{"formula": "ZrHf3N4Se2", "sg": "Cm", "xc": "DFT-r2SCAN", "harmonic mean of the directional hole effective masses [m_0]": 0.420, "ω_max(Γ) of the simulation cell [cm^-1]": 686.9, "Hf2N2Se–Zr2N2Se mixing energy (P-3m1 endmembers as reference) [meV/atom]": 0.374}
{"formula": "Tl2BiOF5", "sg": "I4mm", "xc": "DFT-PBEsol", "remark": "doubtful", "harmonic mean of the directional hole effective masses [m_0]": 1.292}